Simulation summary

[r²SCAN] Li2FeN2 (Ibam, orthorhombic): ρ = 3.21 g/cc, energy relative to competing phases = 38 meV per atom, atomization energy per atom = 3.91 eV per atom, DOS(EF) = 0.05 per eV per atom
[r2SCAN+rVV10] CuSc2InS4 (Cmcm, orthorhombic): ρ = 4.15 g/cc, energy relative to competing phases = 72 meV per atom, atomization energy per atom = 4.93 eV per atom
[r²SCAN] LuCrSe3 (Cmcm, orthorhombic): ρ = 7.36 g/cc, energy relative to competing phases = 64 meV per atom, atomization energy per atom = 4.48 eV per atom
[r2SCAN+rVV10] Cs2CuInCl6 (Cmcm, orthorhombic): ρ = 4.13 g/cc, energy relative to competing phases = 32 meV per atom, atomization energy per atom = 3.32 eV per atom